Simulation summary

PET-OMat-S (machine-learned potential) predicts that monoclinic Ca3CoC4 [#12] (ε_biax = -1% in the (100) plane) (remark: doubtful: it relaxed to a cell whose proportions differ from the given one's by over 8%) has an E_strain of 0.739 meV/atom and an average in-plane stress (tensile positive) of -0.821 GPa.
HSE gives HfTaSi2C4 [P3m1] a volume per atom of 12.6 Å³/atom.